Computed values

- TiZn3 (P6_3/mmc, #194), on the lattice of ZrZn3: BLYP near-Fermi-level density of states (DOS, window half-width ≈ 0.2 eV) 0.607 states/eV per atom
- AuKO2 (C2/m, #12): HSE06 hybrid DFT (remark: doubtful: two programs disagree under PBEsol) ΔHf -0.75 eV/atom
- CuO2Pd (R-3m, #166): PET-OMat-S (machine-learned potential) wavenumber of the lowest-lying optical phonon at the Brillouin zone centre (negative if imaginary) 141.4 cm-1
- Ag2Au2Ba2GeSn3 (C2, #5): PET-OMat-S (machine-learned potential) θD from elastic constants 171.6 K